{"compound": "O3SiZn", "space_group": "Amm2", "system": "cell parameters taken from ZnGeO3", "observed": "unstrained O3SiZn (ilmenite): bulk modulus 216 GPa (K' assumed 4, static compression XRD)", "method": "PBEsol", "bulk modulus [GPa]": 62}
{"compound": "Ti6O", "space_group": "P-31m", "method": "LDA", "density of states within about 0.2 eV of the Fermi level [states/eV per atom]": 0.780}